| crystal | space group | theory | mean Bader effective charge QB of Sr [e] | mean Bader effective charge QB of Er [e] | mean Bader effective charge QB of Rh [e] | mean Bader effective charge QB of O [e] |
|---|---|---|---|---|---|---|
| Sr3ErRhO6 | R-3c | r²SCAN | 1.58 | 2.05 | 1.18 | -1.33 |